Calculated properties

Task: estimate the LAK on r2SCAN geometries result for selenium-doped GaAs (F-43m) with a dopant concentration of 6.9×10²⁰ atoms/cm³ (3.12% of the arsenic replaced) (neutral dopants in a periodic supercell, undoped r2SCAN lattice parameters, without SOC) (remark: not checked against measurements; the sampled k-points may miss some valleys).
Answer: height of the Fermi level above the conduction band bottom 0.617 eV

Q: What does HSE06 on r2SCAN geometries give for ZnO:Ti (P63mc, [Ti] = 1.2×10²¹ cm⁻³, 2.78% of Zn sites) (neutral dopants in a periodic supercell, undoped r2SCAN lattice parameters, without SOC) (remark: not checked against measurements)?
A: The Fermi level referenced to the CBM in the charged, jellium-compensated undoped cell with as many conduction electrons is 1.751 eV.

Task: estimate the LAK on r2SCAN geometries result for ZnO (P63mc) with Si on 2.08% of the Zn sites (8.8×10²⁰ cm⁻³) (periodic array of neutral dopants, at the undoped r2SCAN lattice, no spin-orbit coupling) (remark: not checked against measurements).
Answer: rigid-band EF − E_CBM of the pure host at equal electron concentration 1.437 eV and rigid-band density of states at the Fermi level of the undoped host at the same electron concentration 2.6e+21 per eV per cm³

Task: estimate the DFT-r2SCAN result for InP (F-43m) with S on 1.56% of the P sites (3.1×10²⁰ cm⁻³) (periodic array of neutral dopants, at the undoped r2SCAN+rVV10 lattice, no spin-orbit coupling) (remark: not checked against measurements; the sampled k-points may miss some valleys).
Answer: Fermi level referenced to the CBM in the charged, jellium-compensated undoped cell with as many conduction electrons 0.819 eV

Task: estimate the LAK on r2SCAN geometries result for selenium-doped InAs (F-43m) with a dopant concentration of 2.8×10²⁰ atoms/cm³ (1.56% of the arsenic replaced) (ordered neutral dopants, r2SCAN+rVV10 lattice parameters of the pristine host, spin-orbit coupling neglected) (remark: not checked against measurements; the sampled k-points may miss some valleys).
Answer: Fermi level referenced to the CBM in the charged, jellium-compensated undoped cell with as many conduction electrons 1.072 eV

Task: estimate the LAK on r2SCAN geometries result for Si3Ge (P-4m2) doped with 1.9×10²⁰ cm⁻³ phosphorus (1.56% of the Ge sites) (long-range-ordered alloy, regularly spaced neutral dopants, constrained to the pristine r2SCAN cell, no SO coupling) (remark: not checked against measurements).
Answer: rigid-band EF − E_CBM of the pure host at equal electron concentration 0.202 eV and rigid-band density of states at the Fermi level of the undoped host at the same electron concentration 2.4e+21 per eV per cm³

Task: estimate the DFT-r2SCAN result for heavily bismuth-doped SiGe (F-43m, 1.5×10²¹ dopant atoms/cm³ on 6.25% of the silicon sites) (long-range-ordered alloy, regularly spaced neutral dopants, constrained to the pristine r2SCAN cell, no SO coupling) (remark: not checked against measurements; the sampled k-points may miss some valleys).
Answer: Fermi level referenced to the CBM in the charged, jellium-compensated undoped cell with as many conduction electrons 0.361 eV

Q: What does HSE06 on r2SCAN geometries give for β-Ga2O3 (C2/m) with 4.17% Ta occupancy of the Ga sublattice (N_Ta = 1.6×10²¹ cm⁻³) (periodically repeated neutral dopants, site with 6 O neighbors, r2SCAN lattice constants of the pristine host, no SOC) (remark: not checked against measurements)?
A: The Fermi level referenced to the CBM in the charged, jellium-compensated undoped cell with as many conduction electrons is 1.434 eV.

Task: estimate the LAK on r2SCAN geometries result for sulfur-doped InP (F-43m) with a dopant concentration of 7.3×10²⁰ atoms/cm³ (3.7% of the phosphorus replaced) (ordered neutral dopants, r2SCAN+rVV10 lattice parameters of the pristine host, spin-orbit coupling neglected) (remark: not checked against measurements; the Fermi level is uncertain; the sampled k-points may miss some valleys).
Answer: height of the Fermi level above the conduction band bottom 0.930 eV

Q: What does HSE06 on r2SCAN geometries give for SnO2 (P42/mnm) with H on 2.08% of the O sites (1.1×10²¹ cm⁻³) (periodic array of neutral dopants, at the undoped r2SCAN lattice, no spin-orbit coupling) (remark: not checked against measurements; the Fermi level is uncertain)?
A: The height of the Fermi level above the conduction band bottom is 0.985 eV.

Q: What does TASK on r2SCAN geometries give for β-Ga2O3 (C2/m) with 8.33% Ge occupancy of the Ga sublattice (N_Ge = 3.2×10²¹ cm⁻³) (r2SCAN cell dimensions of the dopant-free crystal, periodic neutral dopants on 4-coordinate sites with O ligands, local point group m, spin-orbit effects excluded) (remark: not checked against measurements; another form is close in energy, and other methods may prefer it)?
A: The Fermi level referenced to the CBM in the charged, jellium-compensated undoped cell with as many conduction electrons is 1.837 eV.

Task: estimate the LAK on r2SCAN geometries result for β-phase Ga2O3 (C2/m) doped on O sites to H/(H + O) = 1.67 at.% (9.5×10²⁰ H atoms/cm³) (periodically repeated neutral dopants, site with 3 Ga neighbors (1 tetrahedrally coordinated), r2SCAN lattice constants of the pristine host, site symmetry m, no SOC) (remark: not checked against measurements; another form is close in energy, and other methods may prefer it).
Answer: Fermi level referenced to the CBM in the charged, jellium-compensated undoped cell with as many conduction electrons 1.026 eV

Task: estimate the HSE06 on r2SCAN geometries result for the P-4m2 phase of Si3Ge with bismuth substituted for 2.08% of its silicon atoms (7.5×10²⁰ dopants per cm³) (ordered alloy, periodic array of neutral dopants, site beside 2 Si and 2 Ge, at the undoped r2SCAN lattice, site symmetry mm2, no spin-orbit coupling) (remark: not checked against measurements; another form is close in energy, and other methods may prefer it).
Answer: rigid-band EF − E_CBM of the pure host at equal electron concentration 0.404 eV and rigid-band density of states at the Fermi level of the undoped host at the same electron concentration 4.1e+21 per eV per cm³

Task: estimate the HSE06 on r2SCAN geometries result for heavily tin-doped GaAs (F-43m, 1.4×10²¹ dopant atoms/cm³ on 6.25% of the gallium sites) (neutral dopants in a periodic supercell, undoped r2SCAN lattice parameters, without SOC) (remark: not checked against measurements).
Answer: rigid-band EF − E_CBM of the pure host at equal electron concentration 0.851 eV and rigid-band density of states at the Fermi level of the undoped host at the same electron concentration 7.5e+21 per eV per cm³

Task: estimate the HSE06 on r2SCAN geometries result for rhombohedral InGaZnO4 (R3m) with La substituting for 25% of the Zn (3.1×10²¹ dopants per cm³) (host crystal with unmixed Ga and Zn layers at its undoped r2SCAN lattice constants, regularly spaced neutral dopants, without spin-orbit effects) (remark: not checked against measurements).
Answer: height of the Fermi level above the conduction band bottom 1.992 eV

Task: estimate the LAK on r2SCAN geometries result for ZnO:La (P63mc, [La] = 2.6×10²¹ cm⁻³, 6.25% of Zn sites) (neutral dopants in a periodic supercell, undoped r2SCAN lattice parameters, without SOC) (remark: not checked against measurements).
Answer: rigid-band EF − E_CBM of the pure host at equal electron concentration 1.737 eV and rigid-band density of states at the Fermi level of the undoped host at the same electron concentration 3.3e+21 per eV per cm³

Q: What does TASK on r2SCAN geometries give for 3C-SiC (F-43m) with N on 6.25% of the C sites (3.0×10²¹ cm⁻³) (periodic array of neutral dopants, at the undoped r2SCAN lattice, no spin-orbit coupling) (remark: not checked against measurements)?
A: The rigid-band EF − E_CBM of the pure host at equal electron concentration is 1.031 eV and the rigid-band density of states at the Fermi level of the undoped host at the same electron concentration is 5.2e+21 per eV per cm³.

Task: estimate the LAK on r2SCAN geometries result for the P6₃mc phase of GaN with 1.39% of its nitrogen atoms replaced by oxygen (6.1×10²⁰ cm⁻³) (neutral dopants in a periodic supercell, undoped r2SCAN lattice parameters, without SOC) (remark: not checked against measurements).
Answer: height of the Fermi level above the conduction band bottom 0.905 eV

Task: estimate the TASK on r2SCAN geometries result for tellurium-doped GaAs (F-43m) with a dopant concentration of 6.9×10²⁰ atoms/cm³ (3.12% of the arsenic replaced) (neutral dopants in a periodic supercell, undoped r2SCAN lattice parameters, without SOC) (remark: not checked against measurements; the sampled k-points may miss some valleys).
Answer: height of the Fermi level above the conduction band bottom 0.638 eV

Task: estimate the LAK on r2SCAN geometries result for the Ia-3 phase of In2O3 in which germanium substitutes for 6.25% of the indium atoms (1.9×10²¹ dopants per cm³) (neutral dopant in a periodic supercell, site coordinated by 6 O, undoped r2SCAN lattice parameters, site symmetry -3, without SOC) (remark: not checked against measurements; another form is close in energy, and other methods may prefer it).
Answer: height of the Fermi level above the conduction band bottom 1.673 eV

Q: What does DFT-r2SCAN give for the P6₃mc phase of ZnO with 2.08% of its zinc atoms replaced by titanium (8.8×10²⁰ cm⁻³) (neutral dopants in a periodic supercell, undoped r2SCAN lattice parameters, without SOC) (remark: not checked against measurements)?
A: The rigid-band EF − E_CBM of the pure host at equal electron concentration is 1.471 eV and the rigid-band density of states at the Fermi level of the undoped host at the same electron concentration is 2.6e+21 per eV per cm³.

Task: estimate the HSE06 on r2SCAN geometries result for Sb-substituted SnO2 (P42/mnm, 3.12% of the Sn sublattice, dopant concentration 8.6×10²⁰ cm⁻³) (neutral dopants in a periodic supercell, undoped r2SCAN lattice parameters, without SOC) (remark: not checked against measurements).
Answer: rigid-band EF − E_CBM of the pure host at equal electron concentration 1.130 eV and rigid-band density of states at the Fermi level of the undoped host at the same electron concentration 1.4e+21 per eV per cm³

Task: estimate the HSE06 on r2SCAN geometries result for silicon-doped GaAs (F-43m) with a dopant concentration of 8.1×10²⁰ atoms/cm³ (3.7% of the gallium replaced) (neutral dopants in a periodic supercell, undoped r2SCAN lattice parameters, without SOC) (remark: not checked against measurements; the sampled k-points may miss some valleys).
Answer: height of the Fermi level above the conduction band bottom 0.807 eV

Task: estimate the LAK on r2SCAN geometries result for SiGe (F-43m) with Bi on 3.12% of the Ge sites (7.3×10²⁰ cm⁻³) (ordered alloy, periodic array of neutral dopants, at the undoped r2SCAN lattice, no spin-orbit coupling) (remark: not checked against measurements).
Answer: rigid-band EF − E_CBM of the pure host at equal electron concentration 0.226 eV and rigid-band density of states at the Fermi level of the undoped host at the same electron concentration 5.1e+21 per eV per cm³

Task: estimate the LAK on r2SCAN geometries result for fluorine-doped In2O3 (Ia-3) containing 9.5×10²⁰ cm⁻³ of substitutional F_O (2.08% of that sublattice) (neutral dopants in a periodic supercell, undoped r2SCAN lattice parameters, without SOC) (remark: not checked against measurements).
Answer: height of the Fermi level above the conduction band bottom 1.163 eV

Task: estimate the TASK on r2SCAN geometries result for rhombohedral InGaZnO4 (R3m) with Al substituting for 11.1% of the Zn (1.4×10²¹ dopants per cm³) (host crystal with unmixed Ga and Zn layers at its undoped r2SCAN lattice constants, regularly spaced neutral dopants, without spin-orbit effects) (remark: not checked against measurements).
Answer: Fermi level referenced to the CBM in the charged, jellium-compensated undoped cell with as many conduction electrons 1.262 eV

Q: What does HSE06 on r2SCAN geometries give for heavily tin-doped InAs (F-43m, 1.1×10²¹ dopant atoms/cm³ on 6.25% of the indium sites) (ordered neutral dopants, r2SCAN+rVV10 lattice parameters of the pristine host, spin-orbit coupling neglected) (remark: not checked against measurements; the sampled k-points may miss some valleys)?
A: The Fermi level referenced to the CBM in the charged, jellium-compensated undoped cell with as many conduction electrons is 1.519 eV.

Task: estimate the LAK on r2SCAN geometries result for Sn-doped InGaZnO4 (R3m, 4% of In sites, 4.9×10²⁰ cm⁻³) (host crystal with unmixed Ga and Zn layers at its undoped r2SCAN lattice constants, regularly spaced neutral dopants, without spin-orbit effects) (remark: not checked against measurements).
Answer: rigid-band EF − E_CBM of the pure host at equal electron concentration 0.762 eV and rigid-band density of states at the Fermi level of the undoped host at the same electron concentration 1.2e+21 per eV per cm³

Task: estimate the LAK on r2SCAN geometries result for β-Ga2O3 (C2/m) with 4.17% W occupancy of the Ga sublattice (N_W = 1.6×10²¹ cm⁻³) (r2SCAN cell dimensions of the dopant-free crystal, periodic neutral dopants on 6-coordinate sites with O ligands, local point group m, spin-orbit effects excluded) (remark: not checked against measurements; dopant states pin the Fermi level, so the carrier count is an estimate).
Answer: rigid-band EF − E_CBM of the pure host at equal electron concentration 0.237 eV and rigid-band density of states at the Fermi level of the undoped host at the same electron concentration 5.3e+20 per eV per cm³

Task: estimate the DFT-r2SCAN result for Sb-doped SnO2 (P42/mnm, 4.17% of Sn sites substituted, 1.1×10²¹ cm⁻³) (neutral dopants in a periodic supercell, undoped r2SCAN lattice parameters, without SOC) (remark: not checked against measurements).
Answer: rigid-band EF − E_CBM of the pure host at equal electron concentration 1.293 eV and rigid-band density of states at the Fermi level of the undoped host at the same electron concentration 1.8e+21 per eV per cm³

Task: estimate the HSE06 on r2SCAN geometries result for rhombohedral InGaZnO4 (R3m) with Ta substituting for 11.1% of the In (1.4×10²¹ dopants per cm³) (host crystal with unmixed Ga and Zn layers at its undoped r2SCAN lattice constants, regularly spaced neutral dopants, without spin-orbit effects) (remark: not checked against measurements).
Answer: height of the Fermi level above the conduction band bottom 1.825 eV

Task: estimate the HSE06 on r2SCAN geometries result for heavily silicon-doped GaAs (F-43m, 1.4×10²¹ dopant atoms/cm³ on 6.25% of the gallium sites) (neutral dopants in a periodic supercell, undoped r2SCAN lattice parameters, without SOC) (remark: not checked against measurements; the sampled k-points may miss some valleys).
Answer: Fermi level referenced to the CBM in the charged, jellium-compensated undoped cell with as many conduction electrons 0.833 eV